Computed values

indium zinc oxide (amorphous, 5 In per 1 Zn), In atom (bonded to 6 O; 3.35 Å from the defect) at an O vacancy holding two H (charge 0; as two H on metals; the missing O was bonded to 3 In; nearest metals In at 2.0 Å, In at 2.3 Å, In at 2.5 Å, Zn at 2.9 Å and In at 3.4 Å) | DFT-r2SCAN (remark: not checked against measurements; a learned potential made the glass; with the core hole its sign may differ) | In 1s binding energy shift in the initial-state approximation, relative to the In mean in the pristine film -0.50 eV | In 1s binding energy shift without final-state effects, relative to the same atom in the absence of the defect -0.17 eV
indium zinc oxide (amorphous, 2 In per 1 Zn), In atom (bonded to 6 O; to 5 O without the defect; 2.85 Å from the defect) at interstitial H (charge +1; as a hydroxyl; nearest metals In at 2.6 Å, In at 2.6 Å, In at 2.9 Å, In at 3.4 Å and In at 3.5 Å) | DFT-r2SCAN (remark: not checked against measurements; a learned potential made the glass; without the cell's charged background, about 0.2 eV higher per unit of positive charge; with the core hole its sign may differ) | In 1s binding energy shift in the initial-state approximation, relative to the In mean in the pristine film 0.17 eV | In 1s binding energy shift without final-state effects, relative to the same atom in the absence of the defect 0.26 eV